Co substituting for Cu (site 2 of 2) in Cu3PSe4 (Pmn21) (1 in 12) was studied in BLYP (remark: doubtful: it includes the strain energy of another functional's geometry), where its substitution energy equals 0.59 eV.
Al at the Ni position in L12 Ni3Si (sublattice concentration 1/24) was studied in PET-OMat-S (machine-learned potential), where its substitution energy equals -0.40 eV.